formula	case	theory	remark	result
zinc-blende ZnS(110) with 1 H2S per top Zn (⅓ dissociated into SH and H)	Al atom (in C2H6Al; bonded to 2 C, and to 2 S of the surface) of the adsorbed product of the step S-H* + AlMe3 → S-AlMe2* + CH4, adsorption density 0.82 nm⁻²	HSE06 ΔSCF on r2SCAN+rVV10 geometries	its lab check passed, but had no case like this; the surface is metastable, as it has a lower form; its calibration, in a metal, may not carry over; the product may have lower forms	Al 2p3/2 binding energy (referenced to the vacuum level of the adsorbate-free surface, calibrated to one measured line) 77.88 eV
non-crystalline In-Ga oxide of metal composition In:Ga = 1:5	In atom (bonded to 5 O; to 6 O without the defect; 3.22 Å from the defect) at interstitial H (charge +1; as a hydroxyl; nearest metals Ga at 2.4 Å, Ga at 2.5 Å, Ga at 2.9 Å, In at 3.0 Å and Ga at 3.1 Å)	HSE06 on r2SCAN geometries	such values missed their lab check, which had only other elements; a learned potential made the glass; includes a lasting rearrangement of the glass	indium-115 quadrupolar coupling C_Q 332 MHz